DFT results

formula; symmetry; case; theory; result
Ta2Zr3C5; C2/m; Hf_{Ta} center, substitution level 1/6; r²SCAN; average DOS within approximately ±0.4 eV of the Fermi level 0.228 states/eV per atom
Al4Y5La (110) surface; P4/mmm; t_film = 10.0 Å; HSE; work function Φ 3.26 eV